{"formula": "diamond (Fd-3m structure) in which indium substitutes for 1.56% of the carbon atoms (2.8×10²¹ impurities per cubic centimeter)", "case": "periodic array of neutral dopants, at the undoped r2SCAN lattice, no spin-orbit coupling", "xc": "TASK on r²SCAN geometries", "remark": "not checked against measurements; its carriers are neither clearly free nor bound; the valence band edge is ill-defined", "calculated mean energy of the second-lowest minority-spin impurity band in the gap above the valence band edge [eV]": 0.89, "calculated second-lowest minority-spin in-gap impurity band bottom relative to the VBM [eV]": 0.70, "calculated upper edge of the second-lowest minority-spin in-gap impurity band relative to the VBM [eV]": 1.23, "occupation fraction of the 2nd-lowest minority-spin gap-state band [%]": 54, "localization on In of the next-to-lowest minority-spin impurity band in the gap [%]": 25, "contribution from atoms neighbouring the In impurity to the second-lowest-lying minority-spin defect band in the gap [%]": 34}
{"formula": "the reaction Si(CH3)3(OC(CH3)(CHC(CH3)(O)))* → Si(CH3)2(OC(CH3)(CHC(CH3)(O)))* + CH3* on Ni(111)", "xc": "RPBE//rev-vdW-DF2", "remark": "not checked against measurements", "reaction energy relative to isolated adsorbed species, without coadsorbate interactions [eV]": 0.10}
{"formula": "hydroxyl-terminated bixbyite In₂O₃(111) with 3.4 bridging OH groups per square nanometer", "case": "surface In atom (bonded to 5 O; 1.3 Å below the adsorbate-free surface's top heavy atom) beside the adsorbed product of the step O-H* + ZrCp(NMe2)3 → O-Zr(C5H5)(NMe2)2* + HNMe2, coverage 0.56 per nm²", "xc": "r²SCAN+rVV10", "remark": "the product may have lower forms", "shortest In–O bond [Å]": 2.13, "In-O bond length (max) [Å]": 2.28}
{"formula": "uncovered (110) surface of TiO₂ with the rutile structure", "case": "ordered monolayer of the thiol C11H24S (R-SH → RS* + H*, R = undecyl, H* on a surface anion), 5.23 molecules per nm², 2 per cell", "xc": "r²SCAN+rVV10 on rev-vdW-DF2 geometries", "remark": "not checked against measurements; sensitive to the slab's thickness; not every molecule is bonded to the surface; protons moved, so the layer isn't quite the equation's product", "energy change per molecule on reaction of the gas with the uncoated surface (negative if energy is released) [eV]": -1.54}
{"formula": "hydrogen loss from adsorbed CH₃N(CH₂)CHC(CH₂)O (CH₃N(CH₂)CHC(CH₂)O* → CH₃N(CH)CHC(CH₂)O* + H*) on the Ni/Si-terminated NiSi(010) slab with bulk axes b < a < c", "xc": "RPBE//rev-vdW-DF2", "remark": "not checked against measurements", "reaction energy relative to isolated adsorbed species, without coadsorbate interactions [eV]": 0.29}
{"formula": "the reaction Rh(EtCp)(cod)* → Rh(cod)* + (EtCp)* on Rh(111) precovered with 10.2 H per nm²", "case": "1.57 nm² cell, cod: 1,5-cyclooctadiene", "xc": "harmonic transition-state theory on RPBE//rev-vdW-DF2", "remark": "the path may rise further; any barrier to entering the layer is left out; only an estimate, as no saddle converged; may be too fast, as any rise to the separated fragments isn't counted", "base-10 logarithm of the reaction probability per incident gas molecule at 300 °C, if not blocked by the layer": -16.0}
{"formula": "rhombohedral lithium niobate", "sg": "R3c, no. 161", "case": "point defect Bi_Nb", "xc": "r2SCAN", "Bader charge on Bi for defect charge state q = 0 [e]": 2.66, "Bader charge on Bi for defect charge state q = -2 [e]": 2.05}
{"formula": "pristine platinum (111) substrate", "case": "Cl atom (bonded to Si, and to Pt of the surface) of intact adsorbed SiMe3Cl, coverage 0.94 per nm²", "xc": "r²SCAN on r²SCAN+rVV10 geometries", "remark": "at best metastable, as a reacted form is lower", "Bader atomic charge q(Cl) in the electronic ground state [e]": -0.68, "Bader atomic charge q(Cl) in the core-hole final state, hole charge counted [e]": -0.06, "Bader electron gain ΔN of the adsorbate in response to core ionization (overestimates the transferred charge)": 0.34}
{"formula": "an extra O atom in amorphous Ti38B25N37", "case": "in one cell, at the most stable site, with nearby atoms Ti 1.91, Ti 1.94, Ti 2.05, Ti 2.07 Å away, without zero-point energy", "xc": "r2SCAN", "remark": "not checked against measurements; a cell of the glass isn't fully settled; a learned potential made the glass", "energy of solution per solute atom at the most favorable site with respect to gas-phase triplet O₂ [eV]": -4.79}
{"formula": "polar o-phase (Pca21) HfO₂ (100) film with 6 layers of metal ions and vacuum on both sides", "case": "polar axis c, 1×2 cell, bare, doped with 2 Dy for Hf and 1 O vacancy per 51 Å² cell, dopants in the middle layers", "xc": "r²SCAN on r²SCAN+rVV10 geometries", "remark": "not checked against measurements; the doped film is only metastable; includes a rearrangement of a face", "Dy solution energy with bixbyite Dy₂O₃ as the Dy source and monoclinic HfO₂ as the sink [eV per Dy]": 0.718, "absolute value of the change in the vacuum potential jump on dopant incorporation [eV]": 0.42}
{"formula": "monoclinic hafnium oxide", "case": "Al_Hf–W_Hf complex, charge -1, spin 1, about C1 symmetry, nucleus: Al with 6 O at 1.85 to 2.12 Å, part of the defect, 3.35 Å from the atom with the most spin", "xc": "PBEsol on HSE06 geometries", "remark": "the isotropic part lacks core polarization", "isotropic hyperfine parameter a for ²⁷Al [MHz]": 28.4, "²⁷Al dipolar hyperfine coupling b (A∥ = a_iso + 2b) [MHz]": 0.97}
{"formula": "amorphous phase of La₂Si₂O₇", "case": "reaction La-O + H2 → La-H + H-O of one molecule with one La-O bond, at one 2.36 Å bond picked for a low transition state and for a low product, with the attacked La bonded to 7 O, and the leaving O to 3 La at angles of 109° and 110° to the bond", "xc": "r²SCAN+rVV10", "remark": "barely checked against measurements; a learned potential made the glass; probably about 0.2 eV too low, to judge by coupled cluster on molecules; the search is unsure in glasses with a metal; includes the molecule's move from another atom, where it may react more easily; the attacked bond doesn't fully break", "activation energy relative to the molecule's lowest-energy state next to the bond [eV]": 0.32}
{"formula": "a single Co adatom at an A step (with a square microfacet) of Zr(0001)", "xc": "r²SCAN+rVV10", "remark": "functionals disagree on its spin; the slab's magnetism may be an artefact", "relative energy of the lower-edge step site (terrace = 0) [eV]": -0.992}
{"formula": "silicon (Si)", "case": "S_Si–Fᵢ complex, charge 0, spin 1/2, about Cs symmetry, nucleus: Si with 1 S at 2.31 Å and 3 Si at 2.33 to 2.36 Å, 3.96 Å from the atom with the most spin", "xc": "HSE06", "remark": "probably depends on the cell's size; sensitive to the k-mesh", "spin-up minus spin-down electron count in the atom's Voronoi cell [electrons]": 0.058, "s-orbital spin population in the atom's PAW sphere [electrons]": 0.001, "p-orbital spin population in the atom's PAW sphere [electrons]": 0.017, "d contribution to the site's PAW-sphere spin magnetisation [electrons]": 0.001}
{"formula": "bare tetragonal SrTiO3(001), TiO2-ended", "case": "ordered monolayer of the phosphonic acid C10H6F17O3P (R-PO(OH)2 → RPO3H* + H*, R = 1H,1H,2H,2H-perfluorodecyl, H* on a surface anion), 1.65 molecules per nm², 1 per cell", "xc": "BEEF-vdW on rev-vdW-DF2 geometries", "remark": "not checked against measurements", "energy change per molecule on reaction of the gas with the uncoated surface (negative if energy is released) [eV]": -3.42}
{"formula": "the aqueous cleavage of the Si-N bond of Si(CH3)3-NHSiH3 (a cluster model of SiCN) by H2PO4⁻", "case": "3 further explicit waters, etchant at 1 mol/L, direct path with no adduct", "xc": "LC-ωPBE-D3(BJ)/SMD//B3LYP-D4", "remark": "this method missed its lab check", "reactant-complex free energy at 25 °C, referenced to the free reactants [kJ/mol]": 15.0, "ΔGTS vs. isolated reactants (Si–O formation + Si–N scission, T = 25 °C) [kJ/mol]": 83.5, "relative free energy of the product complex (PC) at 25 °C, with the sum of the isolated reactants set to zero [kJ/mol]": -30.0}